Calculated properties

Within r2SCAN meta-GGA, BiF₅Mg in P2₁/c is found to have a Mg quadrupolar coupling constant C_Q (absolute value) of 5.35 MHz and a highest Mg NQR frequency of 1.53 MHz.
Within r2SCAN meta-GGA, CoRuIr6 in P4/mmm is found to have a Ru quadrupolar coupling constant C_Q (absolute value) of 4.08 MHz and a highest Ru NQR frequency of 1.09 MHz.
K2ScCrO4 in P2/m was studied in r²SCAN+U, where its Cr quadrupolar coupling constant C_Q (absolute value) equals 5.10 MHz and its highest Cr NQR frequency equals 2.58 MHz.
ScV2Al4 in I4/mmm was studied in r2SCAN meta-GGA, where its V quadrupolar coupling constant C_Q (absolute value) equals 7.62 MHz, its highest V NQR frequency equals 1.63 MHz, its aluminum electric field gradient (V_zz) equals -2.50 ×10²¹ V/m², its Al-site field-gradient asymmetry parameter equals 0.45, its Al quadrupolar coupling constant C_Q (absolute value) equals 8.85 MHz and its highest Al NQR frequency equals 2.56 MHz.
Ge₂InNbO₈ in I4̄m2 was studied in r2SCAN meta-GGA, where its Nb quadrupolar coupling constant C_Q (absolute value) equals 38.9 MHz and its highest Nb NQR frequency equals 6.48 MHz.
Mg₃ScZn₄ in I4/mmm was studied in r2SCAN meta-GGA, where its Zn quadrupolar coupling constant C_Q (absolute value) equals 4.06 MHz and its highest Zn NQR frequency equals 1.21 MHz.
PtSO4 in P42/m was studied in r2SCAN meta-GGA, where its O quadrupolar coupling constant C_Q (absolute value) equals 8.97 MHz and its highest O NQR frequency equals 2.55 MHz.
Ti4Ru7Ge6 in Im-3m was studied in r2SCAN meta-GGA, where its Ge quadrupolar coupling constant C_Q (absolute value) equals 15.7 MHz and its highest Ge NQR frequency equals 2.62 MHz.